Calculated properties

Compound & Space group & Case & Method & Phonon frequency at which cumulative κ_lat reaches 50% of the total [cm-1] & Phonon frequency at which cumulative κ_lat reaches 90% of the total [cm-1] \\
\hline
V8C7 & P4332 & at 600 K & r²SCAN & 122 & 192 \\
Ru7W & P-6m2 & 600 K & r²SCAN & 138 & 206 \\
SnCa2S4 & Cmmm & 600 K & r2SCAN+rVV10 & 63 & 177 \\
ZnCa2AsP & Cmc21 & 600 K & r²SCAN & 57 & 161 \\